When AlBCu2S4 (Aem2) is calculated with revTPSS (remark: doubtful: it includes the strain energy of another functional's geometry), the relative energy E_rel (reference: I-4 ordering) is 43.71 meV atom⁻¹. When pyrite-type N2Si (under biaxial strain of +2.4% in the (001) plane) is calculated with HSE06, the calculated smallest valence-to-conduction band gap at the same k-point is 7.140 eV, the strain energy is 21.13 meV atom⁻¹ and the direction-averaged in-plane stress σip (positive for tension) is 18.93 GPa.